First-principles data

When an N atom (in a molecule with no bond to the surface; bonded to 2 H and C; accepting an H bond from O) of intact adsorbed (3-aminopropyl)triethoxysilane on OH-terminated amorphous SiO₂ (4.1 OH nm⁻²) (coverage 0.69 × 10¹⁴ cm⁻²) is calculated with r2SCAN ΔSCF on r2SCAN+rVV10 geometries (remark: not checked against measurements; one small patch, and a learned potential made the glass; the surface is metastable, as it has a lower form), the core-level N 1s binding-energy shift (relative to N bonded to 2 H and C in gaseous APTES) is 0.51 eV, the initial-state part of the N 1s shift (relative to N bonded to 2 H and C in gaseous APTES) is 1.50 eV and the final-state (screening) part of the N 1s shift (relative to N bonded to 2 H and C in gaseous APTES) is -0.99 eV.

We ran B2GP-PLYP-D3(BJ)//ωB97X-D3(BJ) on the gas-phase dissociative electron attachment e⁻ + Ti(OEt)3 → Ti(OEt)2⁻ + OEt (remark: not checked against measurements; spin-contaminated; a structure keeps a stray imaginary mode) and found that its thermochemical threshold energy at 0 K is 4.24 eV.

We ran LAK ΔSCF on r2SCAN geometries on an O atom (neighbours Ga at 1.85 Å (which has 4 O), Ga at 2.02 Å (5 O), In at 2.04 Å (4 O); 2.77 Å from the defect) at interstitial H (charge -1; as H on metal; nearest metals In at 1.8 Å, In at 2.2 Å, Ga at 2.6 Å, In at 2.8 Å and In at 3.4 Å) in amorphous In-Ga-Zn-O (In:Ga:Zn = 3:1:1) (remark: not checked against measurements; a learned potential made the glass; usually not the lowest form at this charge; includes a lasting rearrangement of the glass; without the cell's charged background, about 0.2 eV higher per unit of positive charge) and found that its core-level O 1s binding-energy shift (relative to its element's mean in the defect-free film) is -0.13 eV.

When the C-H pair (interstitial C and interstitial H) in CuAl2 [I4/mcm] (θ phase structure, 96-site supercell, 4.55 Å apart, sharing no host neighbours, C beside 4 Al, H beside 2 Al) is calculated with PBEsol on rescaled r2SCAN geometries (remark: not checked against measurements), the binding energy (positive if they attract) is 0.035 eV.

We ran r2SCAN on r2SCAN+rVV10 geometries on an N atom (bonded to 2 C and Zr; one of 2 alike) of intact adsorbed Zr(NMe2)4 on p(2×1)-O/Mo(110) (0.5 ML, threefold hollow) (coverage 0.89 × 10¹⁴ cm⁻²) (remark: partly dissociated, with a bond stretched by over 18%) and found that its Bader charge of N (ground state) is -1.29 e and its range of the initial-state N 1s shifts over the like atoms (highest less lowest) is 0.10 eV.

We ran ωB97M-V without VV10//ωB97X-D3(BJ) on gaseous TaCl4(dmp) (name: tetrachloro(3-dimethylaminopropyl)tantalum) (remark: not checked against measurements) and found that its mean static electronic polarizability is 25.0 Å³.

We ran r²SCAN on an O atom (bonded to 3 In and 1 Ga; 2.80 Å from the defect) at an O vacancy (charge +2; the missing O was bonded to 2 In, 1 Ga and 1 Zn; nearest metals Zn at 1.9 Å, In at 2.3 Å, In at 2.5 Å, Ga at 2.5 Å and Ga at 3.6 Å) in amorphous In-Ga-Zn-O (In:Ga:Zn = 10:1:1) (remark: not checked against measurements; a learned potential made the glass; without the cell's charged background, about 0.2 eV higher per unit of positive charge; with the core hole its sign may differ) and found that its initial-state O 1s binding-energy shift (relative to its element's mean in the defect-free film) is 0.40 eV and its initial-state O 1s binding-energy shift (relative to the same atom without the defect) is 0.34 eV.

We ran harmonic transition-state theory on rev-vdW-DF2 on the reaction SiIOH* → SiOH* + I* on Si-terminated tetragonal WSi2(112) (remark: this method missed its lab check on barriers; a lower minimum than the products' lies just after the saddle) and found that its log10 of the backward rate constant in s⁻¹ (300 °C, per site at unit coverages) is 9.5.

We ran DFT-LDA on an antiparallel bilayer of InSe in AbbA CbbC stacking (stacking sequence read from the bottom up, capital letters denote anions) (remark: not checked against measurements) and found that its energy relative to AbbA BaaB stacking is -7.76 meV per unit cell, its interlayer spacing between the facing atomic planes is 2.791 Å, its interlayer shear mode of rigid layers is 16.1 cm-1 and its interlayer breathing mode of rigid layers is 23.4 cm-1.

When t-phase Hf₀.₅Zr₀.₅O₂ (P42/nmc) with 6.25% Lu (cation-site basis) and 1.56% compensating O vacancies (O-site basis) (coherent with the (111) plane of the polar phase at +2% biaxial strain, in its own most stable orientation, one SQS supercell (Hf₁₅Zr₁₅Lu₂O₆₃)) is calculated with r2SCAN+rVV10 (remark: the tetragonal cell is distorted, and is tetragonal only on average), the effective coordination number of O is 3.3 and the mean bond length of O is 2.148 Å.

We ran harmonic transition-state theory on rev-vdW-DF2 on the bond-breaking step that turns adsorbed SiICH₂CHCH₂ into adsorbed SiCH₂CHCH₂ plus iodine adatom on Ni/Si-terminated NiSi(111) (remark: this method missed its lab check on barriers; a pose that displaces a surface atom is lower; the saddle has no imaginary mode on a rigid slab; the surface itself rearranges) and found that its log10 of the backward rate constant in s⁻¹ (300 °C, per site at unit coverages) is 10.6.

We ran HSE on an adatom of Ag on free-standing monolayer 2H-MoS2 (remark: such sites, shapes and spins missed their lab check) and found that its height of the Ag atom above the sheet's outer atomic plane (charge 0) is 2.15 Å, its Bader charge of the Ag atom (charge 0) is 0.27 e, its net spin moment (charge -1) is 0.0 μB, its distance from the Ag atom to its nearest neighbour, S (charge -1) is 2.78 Å, its height of the Ag atom above the sheet's outer atomic plane (charge -1) is 2.17 Å and its Bader charge of the Ag atom (charge -1) is 0.08 e.

We ran HSE06 on r2SCAN geometries on an O atom (bonded to 4 In; 2.96 Å from the defect) at interstitial H (charge +1; as a hydroxyl; nearest metals In at 2.4 Å, Ga at 2.7 Å, In at 2.7 Å, In at 2.8 Å and In at 2.9 Å) in amorphous InGaO_x (In/Ga = 3/1) (remark: such values missed their lab check; a learned potential made the glass) and found that its quadrupole coupling C_Q of ¹⁷O is -2.03 MHz.

We ran DD-PBE0 on self-trapped holes (a peroxide at charge +2) in amorphous In-Ga-Zn oxide (In:Ga:Zn = 1:1:4) (mean over sites at the top of the valence band, Fermi level at the conduction band minimum, against the perfect film) (remark: a learned potential made the glass; not checked against measurements, and a related check on crystals missed) and found that its formation energy (charge +2) is 4.22 eV.

When TiBr₄/m-ZrO₂(-111) (clean surface) (non-dissociative adsorption, θ = 0.75 nm⁻²) is calculated with r2SCAN+rVV10 (remark: not checked against measurements), the adsorption energy (negative if bound) is -3.13 eV.

When polar orthorhombic HfO₂ (space group Pca2_1) with 6.25% of the cations replaced by Y and 6.25% by Nb (zero stress, single Hf₂₈Y₂Nb₂O₆₄ SQS, homogeneous polarization switching via Pbcm, O ions crossing the cation planes) is calculated with r2SCAN+rVV10 (remark: this method missed its lab check; real films switch at far lower fields), the intrinsic coercive field from the path's steepest slope (forward) is 17.2 MV/cm and the intrinsic coercive field from the path's steepest slope (backward) is 17.0 MV/cm.

We ran r2SCAN+rVV10 on t-phase Hf₀.₅Zr₀.₅O₂ (P42/nmc) with 6.25% La (cation-site basis) and 1.56% compensating O vacancies (O-site basis) (coherent with the (111) plane of the polar phase at -2% biaxial strain, in its own most stable orientation, one SQS supercell (Hf₁₅Zr₁₅La₂O₆₃)) (remark: this method missed its lab check; the tetragonal cell is distorted, and is tetragonal only on average) and found that its mean static permittivity (at fixed strain) is 27.5, its static permittivity normal to the film (at fixed strain, with its fourfold axis at about 55° to the film's normal) is 26.5, its lowest principal static permittivity (at fixed strain) is 19.5, its middle principal static permittivity (at fixed strain) is 29.3 and its highest principal static permittivity (at fixed strain) is 33.6.

When hexagonal close-packed Ru(10-10) with one C adsorbate per cell (termination with the outermost layer 0.78 Å above the one beneath it, 92 Å² surface supercell) is calculated with r²SCAN, the mean Ru-C bond length between added atoms and the substrate is 2.04 Å.

When a Ge dangling bond (backed by three Ge) near the interface of GeO2 on Ge(001) (0.9 Å into the Ge from interface 1, total charge 0, reaction: Ge• + H2 → Ge-H + H) is calculated with RPBE (remark: one path at one site in one model; the end is hardly a minimum; not checked against measurements), the energy of the final state relative to the neutral dangling bond alone and H2 in the gas is 2.05 eV.

We ran harmonic transition-state theory on r2SCAN+rVV10//rev-vdW-DF2 on decomposition of adsorbed CHCHC to adsorbed CHC and adsorbed CH on the Ir(111) surface (remark: the same calculation in rev-vdW-DF2 missed its lab check on barriers) and found that its log10 of the forward rate constant in s⁻¹ (200 °C) is 0.2, its log10 of the forward rate constant in s⁻¹ (300 °C) is 2.5, its log10 of the forward rate constant in s⁻¹ (400 °C) is 4.1 and its log10 of the backward rate constant in s⁻¹ (300 °C, per site at unit coverages) is 0.7.

When a freestanding (10-10)-oriented α-Al₂O₃ (corundum structure, R-3c) film 9 cation layers thick (indices defined for lattice constants 4.8, 4.8, 13.0 Å, nothing adsorbed) is calculated with r2SCAN+rVV10 (remark: this method missed its lab check), the change from the bulk in the spacing between cation layers 1 and 2 (counted from the surface, mean of both faces) is 0.4 %, the change from the bulk in the spacing between cation layers 2 and 3 (counted from the surface, mean of both faces) is 6.9 %, the change from the bulk in the spacing between cation layers 3 and 4 (counted from the surface, mean of both faces) is -2.8 % and the change from the bulk in the spacing between cation layers 4 and 5 (counted from the surface, mean of both faces) is 1.4 %.

When the Zn–Ba pair (neutral atoms, isolated) (lowest-energy state found, zero impact parameter, as a function of c.m. collision energy) is calculated with scalar-relativistic ωB97M-V (remark: not checked against measurements), the distance of closest approach (at 1 eV) is 2.780 Å, the distance of closest approach (at 3 eV) is 2.243 Å, the distance of closest approach (at 10 eV) is 1.786 Å, the distance of closest approach (at 30 eV) is 1.453 Å, the distance of closest approach (at 100 eV) is 1.133 Å and the distance of closest approach (at 300 eV) is 0.888 Å.

We ran rev-vdW-DF2 on the elementary step CH₃CN* + O* → CH₂CN* + OH* on Ni(111) and found that its C-H distance in the transition state (breaking bond) is 1.49 Å, its H-O distance in the transition state (forming bond) is 1.17 Å, its magnitude of the transition state's imaginary frequency (rigid slab) is 1171 cm-1, its net Bader charge on the adsorbate in the transition state is -1.20 e and its zero-point correction to the forward barrier is -0.15 eV.

When an In atom (bonded to 5 O; 3.90 Å from the defect) at an O vacancy (charge +2; the missing O was bonded to 3 In and 1 Zn; nearest metals In at 2.4 Å, In at 2.6 Å, Zn at 2.6 Å, In at 2.7 Å and In at 3.3 Å) in amorphous In-Ga-Zn-O (In:Ga:Zn = 4:1:1) is calculated with HSE06 on r2SCAN geometries (remark: such values missed their lab check, which had only other elements; a learned potential made the glass; the sign means little, as η is near 1), the quadrupole coupling C_Q of ¹¹⁵In is -152 MHz.